Simulation summary

According to r²SCAN with semicore states, an O atom (bonded to 1 In, 1 Ga and 2 Zn at 1.88 to 2.21 Å) in a-In–Ga–Zn–O with cation ratio In:Ga:Zn = 2:1:3 (defect-free, quenched sample 1) (remark: such values missed their lab check; a learned potential made the glass) has an oxygen-17 quadrupolar coupling C_Q of 2.57 MHz.

According to DFT-LDA, polar Pca2₁ ZrO$_{2}$ containing Bi on 18.8% of cation sites together with compensating O-site vacancies on 4.69% of O sites (stress-free, one quasi-random Zr26Bi6O61 cell) (remark: not checked against measurements; a more distorted form of the stress-free polar phase is lower) has a mean electronic dielectric constant of 5.80.

According to r²SCAN+rVV10, the reaction PH2(tBu) → PH(tBu)* + H* (PH2(tBu) = (tert-butyl)phosphine) on amorphous Al$_{2}$O$_{3}$ film surface with an areal OH density of 7.2/nm² (1.11 nm² cell) (remark: not checked against measurements; one patch of a glass that a learned potential made; the slab has a lower form) has an adsorbed-product state energy with respect to the isolated reactants of 1.32 eV.

According to DFT (PBEsol), Nb at a Σ = 19 (116)[1$\bar{1}$0] symmetric tilt GB in body-centred cubic Mo (one solute atom per 0.61 nm²) (remark: the same calculation in r2SCAN missed its lab check) has an E$_{seg}$ at the most favorable segregation site, relative to a substitutional site in bulk Mo (negative if bound) of -0.40 eV.

According to r²SCAN+rVV10, substitutional Si on the Al site at the 180° domain wall lying in the (11$\bar{2}$0) plane of wurtzite AlN (the armchair inversion boundary, charge +1, one defect per 107 Å² of wall) (remark: not checked against measurements; uncorrected for its images' field, which can attract the wall) has an E$_{bind}$ (defect–wall, positive when attractive) of 0.037 eV and an energy difference between the two domains (absolute value) of 0.000 eV.

At the HISS level, an interstitial O2 molecule in amorphous Ga2O3 (at a site beside a void where it rests at charge 0 as a triplet O2 molecule, with O bonded to no metal, and O bonded to no metal, Fermi level at the conduction band minimum, against O2 gas) (remark: a learned potential made the glass; not checked against measurements, and a related check on crystals missed; without dispersion; one site in one model) shows a defect formation energy E^f[X^q] for q = 0 of 0.10 eV, a defect formation energy E^f[X^q] for q = -1 of -0.56 eV and a defect formation energy E^f[X^q] for q = -2 of -1.78 eV.

At the rev-vdW-DF2 with spin-orbit coupling level, a 5-layer stack of WS2 in AbA BaB AcA CaC AcA stacking (sites lettered from the bottom, anions in capitals) (remark: not checked against measurements) shows a conduction band edge at a fraction 0.53 of the path from Γ to K with respect to the vacuum level above the slab of -4.403 eV, a proportion of the conduction-band-edge state localised in layer 1 from the bottom of 10 %, a proportion of the conduction-band-edge state localised in layer 2 from the bottom of 46 %, a proportion of the conduction-band-edge state localised in layer 3 from the bottom of 31 %, a proportion of the conduction-band-edge state localised in layer 4 from the bottom of 8 % and a proportion of the conduction-band-edge state localised in layer 5 from the bottom of 4 %.

At the B2GP-PLYP-D3(BJ)//ωB97X-D3(BJ) level, the Ru(CO)$_{3}$⁻ + PH$_{3}$⁺ ion-pair channel of gas-phase Ru(CO)$_{3}$(PH$_{3}$) under electron impact (remark: not checked against measurements) shows a thermochemical threshold at 0 K of 9.47 eV.

At the harmonic transition-state theory on RPBE//rev-vdW-DF2 level, loss of one Cl atom from adsorbed SiBrCl$_{2}$ to the surface, forming SiBrCl* and Cl*, on Si-terminated NbSi$_{2}$(10$\bar{1}$2) shows a log10 of the rate constant of the forward reaction in s⁻¹ at 200 °C of 9.4, a log10 of the rate constant of the forward reaction in s⁻¹ at 300 °C of 9.9, a log10 of the rate constant of the forward reaction in s⁻¹ at 400 °C of 10.3 and a base-10 logarithm of the per-site reverse rate constant in s⁻¹ at 300 °C and unit coverages of 7.9.

According to transition-state theory on optB88-vdW//r²SCAN+rVV10, the reaction C3H9Si* + H2O → C3H10OSi + H* at a full inhibitor layer of (diethylamino)trimethylsilane (bound by SiMe3(NEt2) + H* → SiC3H9* + C4H11N; 2.5 per nm²) on amorphous HfO$_{2}$ film surface with an areal OH density of 6.7/nm² (1.19 nm² cell, gas at 10 Pa) (remark: r2SCAN+rVV10 missed its lab check on layers' densities and losses; one patch of a glass that a learned potential made; with estimated vibrations) has a log10 of the first-order rate constant for reaction of the adsorbed species, in s⁻¹, at 250 °C of -7.0.

According to DFT (PBEsol), antipolar orthorhombic ZrO$_{2}$ (space group Pbca) in which aluminum substitutes for 6.25% of the cations and fluorine for 3.12% of the anions (stress-free, one quasi-random Zr30Al2O62F2 cell) (remark: not checked against measurements) has a short lattice constant of the pseudocubic cell of 5.012 angstrom, a middle pseudocubic lattice parameter of 5.063 angstrom and a long-axis lattice parameter of the pseudocubic cell of 5.215 angstrom.

At the HISS level, the Cl dopant at the O site of amorphous In-Ga-O with cation ratio In:Ga = 3:1 (remark: a learned potential made the glass; not checked against measurements; the sites that gave a value needn't be typical) shows a σ(ΔE$_{rxn}$) over sites for filling V_O from ½Cl$_{2}$ (q = 0 → +1, E$_{F}$ = E$_{C}$) of 0.46 eV.